Computed values

Formula; Symmetry; Case; Method; Surface energy per unit area [J m⁻²]
CuGe2P3; Cc; (010) surface, 5.7 Å film; PET-OMAD-S (machine-learned potential); 0.86